DFT-HSE06 gives monoclinic C4H8Cl2GeO2 (C2/c, #15) a calculated smallest direct band-gap energy Eg,dir of 5.47 eV and a calculated E_gap with SO coupling of 5.21 eV. r2SCAN+rVV10 gives CsBiCd2Br8 (C2/m) a calculated smallest direct band-gap energy Eg,dir of 3.03 eV and a calculated E_gap with SO coupling of 2.31 eV. DFT-HSE06 gives monoclinic FeMn3Cl8 (C2/m, #12) a calculated smallest direct band-gap energy Eg,dir of 3.67 eV. DFT-HSE06 predicts that trigonal InTlSiF6 (P3m1, #156) has a calculated smallest direct band-gap energy Eg,dir of 5.04 eV, a calculated E_gap with SO coupling of 4.64 eV and a calculated minimum direct band gap with spin-orbit coupling of 4.69 eV. r2SCAN+U predicts that monoclinic WBaF6 (C2/m, #12) has a calculated smallest direct band-gap energy Eg,dir of 2.34 eV and a calculated E_gap with SO coupling of 2.34 eV. DFT-HSE06 predicts that monoclinic CaGe2VO6 (C2/c, #15) has a calculated smallest direct band-gap energy Eg,dir of 1.59 eV. DFT-HSE06 gives monoclinic MgBi2S4 (C2/m, #12) a calculated smallest direct band-gap energy Eg,dir of 2.46 eV, a calculated E_gap with SO coupling of 1.80 eV and a calculated minimum direct band gap with spin-orbit coupling of 1.91 eV. DFT-HSE06 predicts that cubic CuKCs2F6 (Fm-3m, #225) has a calculated smallest direct band-gap energy Eg,dir of 4.32 eV.